1. LiScPd2 (Fm-3m): GGA-PBE magnetization M 0.0 μB per atom
2. RaBaPb (Pm): r²SCAN+rVV10 compression modulus 20 GPa
3. Pr2Cr2Si4C (Cmmm): GGA-PBE (remark: 4f moments left out) magnetization M 0.2 μB per atom
4. rock-salt mercury(II) telluride (Fm-3m): r²SCAN+D4 E_form -0.1 eV/atom [expt.: HgTe (cubic, F-43m): formation enthalpy -32.2 kJ/mol (298 K)]
5. SrPbHf2O6 (Pmn21): GGA-PBE density 8.80 g/cm3, decomposition energy (negative if stable) 6 meV atom⁻¹, cohesive energy per atom 6.53 eV/atom
6. spinel Lu2MgSe4: HSE calculated E_g (direct) 2.27 eV
7. Ta3Ni3B2P (P-6): GGA-PBE density 12.08 g/cm3, decomposition energy (negative if stable) 90 meV atom⁻¹, cohesive energy per atom 6.66 eV/atom, density of states at the Fermi level 0.72 per eV per atom
8. LiRhTiO4 (Imma): DFT-LDA volume per atom 10 Å3/atom